Simulation summary

formula; space group; system; functional; remark; substitution energy E_sub [eV]
WSSe; No. 156; Cl(Se) (site 2 of 4), sublattice concentration 1/12; PBE+D3(BJ); doubtful; 0.99
Chevrel-phase Mo6InSe8; R-3; B substituting for Se (3-fold site), 1 in 16; GGA-PBEsol; -; 2.95
Ga4N3P; P3m1; Ge substituting for P, 1 in 4; GGA-PBE; -; 1.14
ZrTi₂CN₂; No. 139; vanadium dopant on a Ti site, sublattice concentration 1/10; r²SCAN; doubtful: it includes the strain energy of another functional's geometry; 1.63